Relaxed structures from a DFT study of the reaction MoO2Cl2 → MoO2Cl* + Cl* (dissociative adsorption) on Mo(110), with half a layer of O in threefold hollows (2×1)

They can include metastable forms and reference structures, such as a clean host or a free molecule. Learned potentials proposed many of the starting structures, and made any amorphous part.

A slab (Cl2Mo65O10), relaxed in r2SCAN+rVV10 with the first 32 atoms held:
77
Lattice="10.8912 0 0 -3.6304 10.2683 0 0 0 25" pbc="T T F"
Mo 0.908 1.284 6
Mo 3.63 1.284 6
Mo 6.353 1.284 6
Mo 9.076 1.284 6
Mo 0 3.851 6
Mo 2.723 3.851 6
Mo 5.446 3.851 6
Mo 8.168 3.851 6
Mo -0.908 6.418 6
Mo 1.815 6.418 6
Mo 4.538 6.418 6
Mo 7.261 6.418 6
Mo -1.815 8.985 6
Mo 0.908 8.985 6
Mo 3.63 8.985 6
Mo 6.353 8.985 6
Mo 0 0 8.223
Mo 2.723 0 8.223
Mo 5.446 0 8.223
Mo 8.168 0 8.223
Mo -0.908 2.567 8.223
Mo 1.815 2.567 8.223
Mo 4.538 2.567 8.223
Mo 7.261 2.567 8.223
Mo -1.815 5.134 8.223
Mo 0.908 5.134 8.223
Mo 3.63 5.134 8.223
Mo 6.353 5.134 8.223
Mo -2.723 7.701 8.223
Mo 0 7.701 8.223
Mo 2.723 7.701 8.223
Mo 5.446 7.701 8.223
Mo 3.616 1.298 10.426
Mo 9.054 1.289 10.428
Mo 2.703 3.864 10.425
Mo 8.157 3.866 10.448
Mo 1.8 6.442 10.43
Mo 7.239 6.433 10.426
Mo 0.887 9.001 10.426
Mo 6.341 9 10.44
Mo 0.907 1.29 10.481
Mo 6.341 1.287 10.472
Mo -0.01 3.869 10.491
Mo 5.437 3.858 10.478
Mo -0.915 6.437 10.476
Mo 4.528 6.429 10.482
Mo -1.819 8.992 10.488
Mo 3.624 8.995 10.487
Mo 5.346 0.094 12.62
Mo 10.794 0.118 12.647
Mo 9.902 2.566 12.615
Mo 4.437 2.67 12.622
Mo 3.502 5.212 12.647
Mo 8.066 7.736 12.641
Mo 2.599 7.79 12.643
Mo 1.853 2.537 12.691
Mo 7.259 2.563 12.713
Mo 0.914 5.103 12.669
Mo 6.303 5.145 12.67
Mo 8.888 5.246 12.665
Mo 0.009 7.644 12.701
Mo 5.453 7.693 12.698
Mo -0.877 10.228 12.698
Mo 4.542 10.247 12.697
O 1.35 0.913 13.82
O 6.763 0.91 13.825
O 5.831 3.518 13.809
O -0.47 6.027 13.843
O 4.895 6.082 13.814
O -1.434 8.606 13.8
O 4.011 8.626 13.808
O 0.463 3.48 13.907
O 8.79 3.596 14.005
Mo -0.75 3.528 15.545
O 10.074 2.026 16.23
Cl 1.046 4.598 16.496
Cl 8.641 4.845 16.654

A slab (Cl2Mo65O10, net moment 0.8 μB), relaxed in r2SCAN+rVV10 with the first 32 atoms held:
77
Lattice="10.8912 0 0 -3.6304 10.2683 0 0 0 25" pbc="T T F"
Mo 0.908 1.284 6
Mo 3.63 1.284 6
Mo 6.353 1.284 6
Mo 9.076 1.284 6
Mo 0 3.851 6
Mo 2.723 3.851 6
Mo 5.446 3.851 6
Mo 8.168 3.851 6
Mo -0.908 6.418 6
Mo 1.815 6.418 6
Mo 4.538 6.418 6
Mo 7.261 6.418 6
Mo -1.815 8.985 6
Mo 0.908 8.985 6
Mo 3.63 8.985 6
Mo 6.353 8.985 6
Mo 0 0 8.223
Mo 2.723 0 8.223
Mo 5.446 0 8.223
Mo 8.168 0 8.223
Mo -0.908 2.567 8.223
Mo 1.815 2.567 8.223
Mo 4.538 2.567 8.223
Mo 7.261 2.567 8.223
Mo -1.815 5.134 8.223
Mo 0.908 5.134 8.223
Mo 3.63 5.134 8.223
Mo 6.353 5.134 8.223
Mo -2.723 7.701 8.223
Mo 0 7.701 8.223
Mo 2.723 7.701 8.223
Mo 5.446 7.701 8.223
Mo 3.616 1.298 10.427
Mo 9.054 1.289 10.429
Mo 2.705 3.863 10.427
Mo 8.155 3.864 10.447
Mo 1.799 6.439 10.431
Mo 7.236 6.434 10.421
Mo 0.887 9.001 10.426
Mo 6.342 9.001 10.44
Mo 0.909 1.29 10.482
Mo 6.341 1.286 10.474
Mo -0.013 3.865 10.499
Mo 5.437 3.858 10.479
Mo -0.916 6.437 10.477
Mo 4.528 6.429 10.482
Mo -1.818 8.991 10.489
Mo 3.622 8.995 10.486
Mo 5.348 0.101 12.621
Mo 10.791 0.123 12.643
Mo 9.898 2.556 12.619
Mo 4.436 2.669 12.626
Mo 3.502 5.218 12.646
Mo 8.069 7.73 12.642
Mo 2.601 7.793 12.641
Mo 1.855 2.541 12.696
Mo 7.264 2.566 12.718
Mo 0.926 5.109 12.672
Mo 6.301 5.143 12.67
Mo 8.877 5.242 12.651
Mo 0.01 7.646 12.699
Mo 5.454 7.695 12.696
Mo -0.878 10.228 12.699
Mo 4.543 10.251 12.697
O 1.348 0.913 13.819
O 6.765 0.912 13.827
O 5.83 3.519 13.811
O -0.473 6.009 13.838
O 4.9 6.087 13.814
O -1.434 8.604 13.8
O 4.011 8.628 13.806
O 0.442 3.474 13.901
O 8.808 3.602 14.01
Mo -0.73 3.865 15.571
O -0.824 2.462 16.435
Cl 1.131 4.966 16.367
Cl 8.641 5.323 16.469

A slab (Cl2Mo65O10), relaxed in r2SCAN+rVV10 with the first 32 atoms held:
77
Lattice="10.8912 0 0 -3.6304 10.2683 0 0 0 25" pbc="T T F"
Mo 0.908 1.284 6
Mo 3.63 1.284 6
Mo 6.353 1.284 6
Mo 9.076 1.284 6
Mo 0 3.851 6
Mo 2.723 3.851 6
Mo 5.446 3.851 6
Mo 8.168 3.851 6
Mo -0.908 6.418 6
Mo 1.815 6.418 6
Mo 4.538 6.418 6
Mo 7.261 6.418 6
Mo -1.815 8.985 6
Mo 0.908 8.985 6
Mo 3.63 8.985 6
Mo 6.353 8.985 6
Mo 0 0 8.223
Mo 2.723 0 8.223
Mo 5.446 0 8.223
Mo 8.168 0 8.223
Mo -0.908 2.567 8.223
Mo 1.815 2.567 8.223
Mo 4.538 2.567 8.223
Mo 7.261 2.567 8.223
Mo -1.815 5.134 8.223
Mo 0.908 5.134 8.223
Mo 3.63 5.134 8.223
Mo 6.353 5.134 8.223
Mo -2.723 7.701 8.223
Mo 0 7.701 8.223
Mo 2.723 7.701 8.223
Mo 5.446 7.701 8.223
Mo 3.604 1.298 10.425
Mo 9.055 1.3 10.412
Mo 5.407 3.825 10.419
Mo 2.689 3.868 10.437
Mo 8.152 3.869 10.432
Mo 1.813 6.429 10.448
Mo 7.264 6.426 10.439
Mo 0.903 9.004 10.42
Mo 6.345 8.996 10.444
Mo 0.893 1.296 10.486
Mo 6.352 1.287 10.473
Mo -0.031 3.864 10.475
Mo -0.914 6.437 10.499
Mo 4.523 6.424 10.501
Mo -1.809 9.01 10.464
Mo 3.639 8.994 10.483
Mo 5.353 0.053 12.618
Mo 10.795 0.12 12.621
Mo 4.42 2.676 12.604
Mo 9.873 2.672 12.614
Mo 6.316 5.065 12.581
Mo -0.006 7.717 12.648
Mo 7.268 2.521 12.68
Mo 1.814 2.555 12.699
Mo 0.891 5.138 12.707
Mo 3.54 5.159 12.691
Mo 5.497 7.737 12.743
Mo 2.611 7.794 12.677
Mo 8.078 7.767 12.656
Mo 4.554 10.231 12.685
Mo -0.889 10.255 12.681
Mo 8.968 5.165 12.828
O 1.304 0.925 13.805
O 6.739 0.896 13.791
O 5.868 3.424 13.804
O 0.388 3.462 13.832
O -0.448 6.148 13.818
O -1.347 8.659 13.812
O 5.042 5.959 13.911
O 4.086 8.66 13.855
O 6.972 7.93 14.452
Cl 2.326 6.049 14.64
O 8.36 5.218 14.926
Mo 6.853 6.112 14.868
Cl 5.788 5.741 16.85

A slab (Cl2Mo65O10), relaxed in r2SCAN+rVV10 with the first 32 atoms held:
77
Lattice="10.8912 0 0 -3.6304 10.2683 0 0 0 25" pbc="T T F"
Mo 0.908 1.284 6
Mo 3.63 1.284 6
Mo 6.353 1.284 6
Mo 9.076 1.284 6
Mo 0 3.851 6
Mo 2.723 3.851 6
Mo 5.446 3.851 6
Mo 8.168 3.851 6
Mo -0.908 6.418 6
Mo 1.815 6.418 6
Mo 4.538 6.418 6
Mo 7.261 6.418 6
Mo -1.815 8.985 6
Mo 0.908 8.985 6
Mo 3.63 8.985 6
Mo 6.353 8.985 6
Mo 0 0 8.223
Mo 2.723 0 8.223
Mo 5.446 0 8.223
Mo 8.168 0 8.223
Mo -0.908 2.567 8.223
Mo 1.815 2.567 8.223
Mo 4.538 2.567 8.223
Mo 7.261 2.567 8.223
Mo -1.815 5.134 8.223
Mo 0.908 5.134 8.223
Mo 3.63 5.134 8.223
Mo 6.353 5.134 8.223
Mo -2.723 7.701 8.223
Mo 0 7.701 8.223
Mo 2.723 7.701 8.223
Mo 5.446 7.701 8.223
Mo 3.615 1.3 10.417
Mo 9.062 1.305 10.421
Mo 2.71 3.859 10.421
Mo 8.136 3.871 10.44
Mo 1.81 6.411 10.426
Mo 7.244 6.437 10.443
Mo 0.885 8.987 10.418
Mo 3.659 9.02 10.428
Mo 6.362 9.002 10.444
Mo 0.91 1.291 10.476
Mo 6.333 1.3 10.48
Mo -0.008 3.847 10.476
Mo 5.423 3.882 10.505
Mo -0.925 6.419 10.492
Mo 4.526 6.427 10.48
Mo -1.813 8.985 10.51
Mo 2.596 7.795 12.522
Mo 8.123 0.004 12.649
Mo 5.335 0.098 12.605
Mo 4.423 2.637 12.636
Mo 9.853 2.581 12.628
Mo 8.921 5.246 12.631
Mo 10.742 0.099 12.679
Mo 1.815 2.489 12.66
Mo 7.26 2.565 12.705
Mo 0.873 5.029 12.665
Mo 3.464 5.105 12.71
Mo 6.32 5.142 12.73
Mo 0.079 7.651 12.749
Mo 5.488 7.733 12.665
Mo 8.131 7.719 12.725
Mo -0.88 10.211 12.685
O 1.371 0.91 13.816
O 6.746 0.937 13.806
O 0.34 3.394 13.785
O 5.83 3.499 13.83
O -0.513 5.961 13.809
O -1.284 8.615 13.852
O 4.068 8.605 13.884
O 4.888 6.149 13.968
O 1.743 7.745 14.37
Cl 6.896 8.627 14.668
Cl 2.597 4.925 15.132
Mo 3.427 7.168 15.149
O 3.566 7.639 16.741

A slab (Cl2Mo65O10, net moment 0.7 μB), relaxed in r2SCAN+rVV10 with the first 32 atoms held:
77
Lattice="10.8912 0 0 -3.6304 10.2683 0 0 0 25" pbc="T T F"
Mo 0.908 1.284 6
Mo 3.63 1.284 6
Mo 6.353 1.284 6
Mo 9.076 1.284 6
Mo 0 3.851 6
Mo 2.723 3.851 6
Mo 5.446 3.851 6
Mo 8.168 3.851 6
Mo -0.908 6.418 6
Mo 1.815 6.418 6
Mo 4.538 6.418 6
Mo 7.261 6.418 6
Mo -1.815 8.985 6
Mo 0.908 8.985 6
Mo 3.63 8.985 6
Mo 6.353 8.985 6
Mo 0 0 8.223
Mo 2.723 0 8.223
Mo 5.446 0 8.223
Mo 8.168 0 8.223
Mo -0.908 2.567 8.223
Mo 1.815 2.567 8.223
Mo 4.538 2.567 8.223
Mo 7.261 2.567 8.223
Mo -1.815 5.134 8.223
Mo 0.908 5.134 8.223
Mo 3.63 5.134 8.223
Mo 6.353 5.134 8.223
Mo -2.723 7.701 8.223
Mo 0 7.701 8.223
Mo 2.723 7.701 8.223
Mo 5.446 7.701 8.223
Mo 3.615 1.3 10.417
Mo 9.063 1.305 10.419
Mo 2.709 3.86 10.421
Mo 8.136 3.87 10.44
Mo 1.809 6.412 10.426
Mo 7.243 6.436 10.443
Mo 0.885 8.988 10.417
Mo 3.659 9.021 10.427
Mo 6.362 9.003 10.443
Mo 0.909 1.291 10.475
Mo 6.333 1.3 10.481
Mo -0.008 3.848 10.475
Mo 5.424 3.881 10.505
Mo -0.923 6.419 10.492
Mo 4.526 6.428 10.481
Mo -1.813 8.984 10.511
Mo 2.594 7.801 12.518
Mo 8.122 0.004 12.647
Mo 5.333 0.099 12.609
Mo 4.422 2.638 12.634
Mo 9.853 2.578 12.627
Mo 8.922 5.245 12.633
Mo 10.741 0.095 12.68
Mo 1.816 2.49 12.66
Mo 7.261 2.563 12.707
Mo 0.879 5.03 12.669
Mo 3.467 5.111 12.705
Mo 6.325 5.14 12.733
Mo 0.076 7.653 12.747
Mo 5.485 7.726 12.67
Mo 8.132 7.719 12.724
Mo -0.883 10.21 12.683
O 1.37 0.911 13.815
O 6.743 0.935 13.807
O 0.337 3.393 13.784
O 5.829 3.496 13.83
O -0.51 5.963 13.808
O -1.284 8.615 13.853
O 4.074 8.605 13.885
O 4.892 6.145 13.979
O 1.743 7.75 14.386
Cl 6.898 8.626 14.667
Cl 2.568 4.92 15.144
Mo 3.427 7.152 15.142
O 3.646 7.62 16.729

A slab (Cl2Mo65O10), relaxed in r2SCAN+rVV10 with the first 32 atoms held:
77
Lattice="10.8912 0 0 -3.6304 10.2683 0 0 0 25" pbc="T T F"
Mo 0.908 1.284 6
Mo 3.63 1.284 6
Mo 6.353 1.284 6
Mo 9.076 1.284 6
Mo 0 3.851 6
Mo 2.723 3.851 6
Mo 5.446 3.851 6
Mo 8.168 3.851 6
Mo -0.908 6.418 6
Mo 1.815 6.418 6
Mo 4.538 6.418 6
Mo 7.261 6.418 6
Mo -1.815 8.985 6
Mo 0.908 8.985 6
Mo 3.63 8.985 6
Mo 6.353 8.985 6
Mo 0 0 8.223
Mo 2.723 0 8.223
Mo 5.446 0 8.223
Mo 8.168 0 8.223
Mo -0.908 2.567 8.223
Mo 1.815 2.567 8.223
Mo 4.538 2.567 8.223
Mo 7.261 2.567 8.223
Mo -1.815 5.134 8.223
Mo 0.908 5.134 8.223
Mo 3.63 5.134 8.223
Mo 6.353 5.134 8.223
Mo -2.723 7.701 8.223
Mo 0 7.701 8.223
Mo 2.723 7.701 8.223
Mo 5.446 7.701 8.223
Mo 9.054 1.287 10.41
Mo 5.406 3.838 10.446
Mo 2.701 3.857 10.449
Mo 8.164 3.871 10.425
Mo 1.81 6.431 10.423
Mo 7.286 6.433 10.447
Mo 0.904 9.017 10.427
Mo 6.339 8.989 10.441
Mo 0.886 1.277 10.463
Mo 3.61 1.304 10.452
Mo 6.34 1.298 10.486
Mo -0.02 3.874 10.471
Mo 4.515 6.437 10.458
Mo -0.902 6.45 10.492
Mo -1.809 9.004 10.481
Mo 3.634 8.983 10.484
Mo 6.249 5.069 12.436
Mo 5.355 0.102 12.637
Mo 10.797 0.117 12.605
Mo 9.843 2.659 12.587
Mo 2.644 7.743 12.623
Mo 7.288 2.535 12.666
Mo 1.805 2.557 12.711
Mo 4.459 2.608 12.694
Mo 0.851 5.126 12.657
Mo 3.446 5.186 12.678
Mo 0.041 7.689 12.669
Mo 5.511 7.722 12.729
Mo 8.093 7.74 12.688
Mo -0.895 10.244 12.687
Mo 4.559 10.231 12.693
Mo 8.93 5.19 12.946
O 1.3 0.88 13.818
O 6.777 0.919 13.814
O 0.33 3.474 13.781
O -1.329 8.646 13.813
O 4.026 8.612 13.812
O 5.034 5.953 13.896
O -0.372 6.138 13.879
O 6.129 3.625 13.978
Cl 3.239 3.481 14.658
O 8.241 5.004 14.771
Cl 6.927 7.711 15.072
Mo 6.449 5.244 15.185
O 5.993 4.756 16.717

A slab (Cl2Mo65O10, net moment 0.7 μB), relaxed in r2SCAN+rVV10 with the first 32 atoms held:
77
Lattice="10.8912 0 0 -3.6304 10.2683 0 0 0 25" pbc="T T F"
Mo 0.908 1.284 6
Mo 3.63 1.284 6
Mo 6.353 1.284 6
Mo 9.076 1.284 6
Mo 0 3.851 6
Mo 2.723 3.851 6
Mo 5.446 3.851 6
Mo 8.168 3.851 6
Mo -0.908 6.418 6
Mo 1.815 6.418 6
Mo 4.538 6.418 6
Mo 7.261 6.418 6
Mo -1.815 8.985 6
Mo 0.908 8.985 6
Mo 3.63 8.985 6
Mo 6.353 8.985 6
Mo 0 0 8.223
Mo 2.723 0 8.223
Mo 5.446 0 8.223
Mo 8.168 0 8.223
Mo -0.908 2.567 8.223
Mo 1.815 2.567 8.223
Mo 4.538 2.567 8.223
Mo 7.261 2.567 8.223
Mo -1.815 5.134 8.223
Mo 0.908 5.134 8.223
Mo 3.63 5.134 8.223
Mo 6.353 5.134 8.223
Mo -2.723 7.701 8.223
Mo 0 7.701 8.223
Mo 2.723 7.701 8.223
Mo 5.446 7.701 8.223
Mo 9.055 1.287 10.41
Mo 5.406 3.837 10.446
Mo 8.162 3.871 10.421
Mo 1.81 6.431 10.424
Mo 7.285 6.434 10.445
Mo 0.904 9.016 10.428
Mo 6.34 8.988 10.44
Mo 0.887 1.276 10.463
Mo 3.609 1.304 10.451
Mo 6.338 1.297 10.486
Mo -0.021 3.874 10.471
Mo 2.701 3.857 10.452
Mo 4.516 6.437 10.459
Mo -0.904 6.451 10.494
Mo -1.809 9.004 10.48
Mo 3.635 8.983 10.484
Mo 6.249 5.069 12.436
Mo 5.356 0.105 12.638
Mo 10.799 0.111 12.603
Mo 9.845 2.668 12.585
Mo 2.643 7.742 12.624
Mo 7.283 2.537 12.661
Mo 1.805 2.558 12.713
Mo 4.466 2.61 12.706
Mo 0.847 5.128 12.658
Mo 3.44 5.185 12.68
Mo 0.041 7.69 12.669
Mo 5.511 7.723 12.727
Mo 8.092 7.749 12.687
Mo -0.893 10.248 12.689
Mo 4.561 10.233 12.692
Mo 8.917 5.169 12.938
O 1.297 0.88 13.818
O 6.781 0.918 13.814
O 0.332 3.474 13.784
O -1.329 8.648 13.812
O 4.025 8.611 13.81
O 5.035 5.959 13.886
O -0.383 6.138 13.872
O 6.111 3.612 13.966
Cl 3.232 3.486 14.661
O 8.262 4.986 14.775
Cl 6.939 7.705 15.086
Mo 6.459 5.249 15.19
O 5.989 4.772 16.721

A slab (Cl2Mo65O10), relaxed in r2SCAN+rVV10 with the first 32 atoms held:
77
Lattice="10.8912 0 0 -3.6304 10.2683 0 0 0 25" pbc="T T F"
Mo 0.908 1.284 6
Mo 3.63 1.284 6
Mo 6.353 1.284 6
Mo 9.076 1.284 6
Mo 0 3.851 6
Mo 2.723 3.851 6
Mo 5.446 3.851 6
Mo 8.168 3.851 6
Mo -0.908 6.418 6
Mo 1.815 6.418 6
Mo 4.538 6.418 6
Mo 7.261 6.418 6
Mo -1.815 8.985 6
Mo 0.908 8.985 6
Mo 3.63 8.985 6
Mo 6.353 8.985 6
Mo 0 0 8.223
Mo 2.723 0 8.223
Mo 5.446 0 8.223
Mo 8.168 0 8.223
Mo -0.908 2.567 8.223
Mo 1.815 2.567 8.223
Mo 4.538 2.567 8.223
Mo 7.261 2.567 8.223
Mo -1.815 5.134 8.223
Mo 0.908 5.134 8.223
Mo 3.63 5.134 8.223
Mo 6.353 5.134 8.223
Mo -2.723 7.701 8.223
Mo 0 7.701 8.223
Mo 2.723 7.701 8.223
Mo 5.446 7.701 8.223
Mo 3.624 1.315 10.422
Mo 9.066 1.296 10.441
Mo 2.691 3.873 10.447
Mo 8.156 3.853 10.421
Mo 7.249 6.444 10.446
Mo 0.9 8.992 10.415
Mo 6.349 8.986 10.448
Mo 0.91 1.319 10.465
Mo 6.346 1.285 10.46
Mo -0.025 3.855 10.469
Mo 5.428 3.862 10.478
Mo -0.926 6.436 10.484
Mo 1.801 6.431 10.468
Mo 4.506 6.411 10.469
Mo -1.805 8.998 10.483
Mo 3.616 8.98 10.45
Mo -0.004 0.073 12.611
Mo 5.397 0.059 12.601
Mo 7.222 2.565 12.644
Mo 4.407 2.683 12.645
Mo 8.953 5.194 12.606
Mo 5.385 7.62 12.615
Mo 2.764 0.002 12.657
Mo 1.792 2.554 12.678
Mo 9.826 2.638 12.727
Mo 0.843 5.088 12.727
Mo 3.524 5.149 12.681
Mo 6.361 5.112 12.664
Mo -0.019 7.709 12.664
Mo 2.58 7.864 12.7
Mo 4.568 10.253 12.737
Mo 8.034 7.805 12.9
O 1.414 0.927 13.818
O 6.756 0.948 13.797
O 5.834 3.485 13.802
O 5.019 6.019 13.804
O -0.611 6.071 13.795
O 0.392 3.466 13.869
O -1.253 8.706 13.865
O 9.618 0.911 14.012
O 4.174 8.587 14.002
Cl 2.279 6.081 14.604
Mo 6.012 9.183 14.698
O 7.345 7.992 14.853
Cl 5.205 9.775 16.755
